Q: What does r2SCAN give for N_3≡Si• dangling bond near the interface of SiO2 on Si3N4 (2.0 Å into the amorphous Si3N4 from interface 1, total charge +1, reaction: Si-H → bare Si + H on a nearby anion) (remark: one path at one site in one model; not checked against measurements)?
A: The energy of the transition state relative to the neutral passivated site alone and a hole at the valence edge of amorphous Si3N4 is 2.33 eV and the energy of the final state relative to the neutral passivated site alone and a hole at the valence edge of amorphous Si3N4 is 1.86 eV.